HSE06 hybrid DFT run on hexagonal indium mononitride, under biaxial strain of -4.5% in the (10-10) plane finished: computed minimum vertical band gap = 0.719 eV; vs experiment: unstrained InN (P63mc): band gap = 0.7 eV (approximate)
HSE06 hybrid DFT run on Ca3Cd2Al in P4/mmm finished: atomic volume = 27.8 Å3/atom
HSE12s run on tetragonal LaCu2Zn2B in P4/mmm, no. 123 finished: atomic volume = 16.3 Å3/atom
r2SCAN meta-GGA run on rhombohedral Sn3Si4C3 in R3m, no. 160, under biaxial strain of +3% in the (0001) plane (remark: doubtful: the k-mesh, or the interpolation on it, may be too coarse; without LO-TO splitting) finished: ω_max(Γ) = 830 1/cm
r²SCAN+rVV10 run on monoclinic CdZnAl3InO8 in Cm, no. 8 finished: ΔEf = -2.43 eV atom⁻¹
SG4 run on monoclinic ordered Zr0.5Ti0.5Si2 in C2/m, no. 12 finished: computed electronic band gap = 0.00 eV
r²SCAN+D3(BJ)-ATM run on monoclinic YSeO3F in P21/m, no. 11, uniaxial strain ∥ [100]: +1.5% (remark: without LO-TO splitting) finished: ω_max(Γ) = 867 1/cm
DFT (PBEsol) run on rhombohedral HgHfF6 in R-3, no. 148 finished: bulk modulus B0 = 5 GPa
MS-B86bl run on tetragonal MgTiGa2 in P4/mmm, no. 123 finished: atomic volume = 16.5 Å3/atom
PBE0 run on LaAgOS in Cmme finished: computed minimum vertical band gap = 3.510 eV
optB88-vdW run on CrGe2 in Fmmm finished: atomic volume = 14.4 Å3/atom
HSE06 hybrid DFT run on tetragonal Cs4RbCuO2S in P4/mmm, no. 123 finished: average electron effective mass = 0.54 m₀
DFT (PBEsol) run on hexagonal Zr3Ir2PdAl3 in P-62m, no. 189 (remark: without LO-TO splitting) finished: ω_max(Γ) = 330 1/cm
RPA@r²SCAN run on tetragonal HfAlC2 in P4/mmm, no. 123 finished: ΔEf = -0.15 eV atom⁻¹
PET-OMat-S (machine-learned potential) run on Pt5In in P-62m finished: lowest optical-branch frequency at the BZ center (negative for an imaginary mode) = 44.31 1/cm
PET-OMat-S (machine-learned potential) run on rhombohedral Mg4SnSe2Te3 in R3m, no. 160, +2% equibiaxial strain in (0001), other strain components zero finished: lowest optical-branch frequency at the BZ center (negative for an imaginary mode) = 39.58 1/cm
HISS run on tetragonal Cs2GaF5 in P4/mmm, no. 123 finished: bulk modulus B0 = 25 GPa
PET-MAD-S 1.6+D3(BJ) (machine-learned potential) run on Cd2Hg3STe4 in Cm, -2.4% uniaxial strain along [010] (remark: without LO-TO splitting) finished: ω_max(Γ) = 257 1/cm
DFT (PBEsol) run on monoclinic Cs2SrCd2S4 in C2/m, no. 12 finished: computed minimum vertical band gap = 1.899 eV
HSEsol run on tetragonal TaRh2Al in P4/mmm, no. 123 finished: computed electronic band gap = 0.00 eV
HSE06 hybrid DFT run on monoclinic TiZr5 in C2/m, no. 12 finished: DOS near EF (about ±0.2 eV) = 1.222 states/eV per atom
r²SCAN+D3(BJ) run on monoclinic InAlGa2TeSe3 in Cm, no. 8, under biaxial strain of +0.8% in the (100) plane finished: lattice parameter a = 16.86 Å, unit cell dimension b = 3.921 Å, c lattice constant = 6.797 Å, mass per unit volume = 4.815 g/cm^3, average nearest-neighbor distance = 2.525 Å, shortest In–neighbor distance in the first coordination shell = 2.580 Å
r2SCAN meta-GGA run on Ba2AuIn3 in Cm, -1.5% biaxial strain in the (001) plane finished: atomic volume = 30.6 Å3/atom
DFT (PBEsol) run on CsBe4P3 in P4/mmm (remark: doubtful) finished: low-frequency dielectric constant = 15.4